Calculated properties

SnGeSb2S5 (R3m) by optB88-vdW => formation energy -0.5 eV per atom
Sc2Cu3Ga (R-3m) by PET-OMat-S (machine-learned potential) => formation energy -0.4 eV per atom
Ti2SiGe (Cmmm) by OFR2 => formation energy -0.5 eV per atom
Ca2MgTe3 (P-3m1) by PBEsol => formation energy -1.4 eV per atom
NiAu7 (Fm-3m) by PBEsol => formation energy 0.1 eV per atom
ordered Sn0.25Ge0.75O2 (Cmmm) by vdW-DF (remark: doubtful: it includes the strain energy of another functional's geometry) => formation energy -1.4 eV per atom
Cu3TaS4 (P-43m) by revTPSS => formation energy -0.4 eV per atom
ZrPtGa (P63/mmc) by HSE06 => formation energy -1.1 eV per atom
Y2ZnIn3 (Cm) by r2SCAN => formation energy -0.6 eV per atom
YPd7 (Fm-3m) by PBEsol => formation energy -0.4 eV per atom
AlNiP (P4/nmm) by PBEsol => formation energy -0.5 eV per atom
Ba3SrAg4P2As2 (Cm) by PET-OMat-S (machine-learned potential) => formation energy -0.8 eV per atom
RuAuBi2O6 (R3) by AM05 => formation energy -0.8 eV per atom
LaHf2Al4 (I4/mmm) by OFR2 => formation energy -0.4 eV per atom
Au4AgSn3 (Pmm2) by r2SCAN => formation energy -0.1 eV per atom
Zn2HgAsI3 (Pm) by PET-OMAD-S (machine-learned potential) => formation energy -0.4 eV per atom
V6C3N (R3) by HSE06 (remark: doubtful: it includes the strain energy of another functional's geometry) => formation energy -0.8 eV per atom
Sn3Ge3S4Te2 (Cm) by LDA (remark: doubtful: it includes the strain energy of another functional's geometry) => formation energy -0.3 eV per atom
Mo2RhCo (Pmmm) by PET-OMat-S (machine-learned potential) => formation energy -0.1 eV per atom
Na5InO4 (P2/m) by r2SCAN+rVV10 => formation energy -1.5 eV per atom
CuInSiTe4 (I-4) by LDA => formation energy -0.1 eV per atom
PbS2 (Pbcn) by PBEsol => formation energy -0.3 eV per atom
Sr2In2O2Te3 (C2/m) by r2SCAN+D4 (remark: doubtful: it includes the strain energy of another functional's geometry) => formation energy -1.6 eV per atom
BeMg2ZnTe4 (P-42m) by HSE06 => formation energy -0.8 eV per atom
TiMo2Al2 (P4/mbm) by PBEsol => formation energy -0.2 eV per atom
MgZn2Sn2Se5 (R3m) by optB86b-vdW (remark: doubtful: it includes the strain energy of another functional's geometry) => formation energy -0.6 eV per atom
Al2P2SeS5 (Cm) by PBEsol+D3 (remark: doubtful: it includes the strain energy of another functional's geometry) => formation energy -0.6 eV per atom
KCd2InSe4 (I-42m) by r2SCAN+D3(BJ)-ATM (remark: doubtful: it relaxed to a cell whose proportions differ from the given one's by over 8%) => formation energy -0.8 eV per atom
Ni6In5Sn (R32) by SevenNet-l3i5 (machine-learned potential) => formation energy -0.1 eV per atom
Sn6S3Te2Se (Cm) by BLYP (remark: doubtful: it relaxed to a cell whose proportions differ from the given one's by over 8%) => formation energy -0.3 eV per atom
ordered In0.75Ga0.25Bi (I-42m) by SOGGA11 => formation energy 0.1 eV per atom
Mo7Ge (Pm-3) by r2SCAN => formation energy 0.0 eV per atom